* open-framework Si (Si24), substitutional Mo (site 3 of 3), 1 in 36: DFT-LDA net spin magnetization integrated over the cell 2 μB, maximum site-projected spin moment 1.698 μB
* ordered In0.75Ga0.25Se0.75S0.25 in P1, triclinic: r²SCAN+D3(BJ) average volume per atom 27.5 Å³/atom
* AgW6 in C2/m, monoclinic, (001)-oriented surface, 10.5 Å film: optB88-vdW (remark: doubtful: it includes the strain energy of another functional's geometry) surface formation energy 4.25 J m⁻²
* AlGa5InSb7 in Cm, monoclinic, Se-on-Sb substitution (site 4 of 7), 1 in 21: r²SCAN+SOC (remark: doubtful: it includes the strain energy of another functional's geometry) substitutional energy 0.05 eV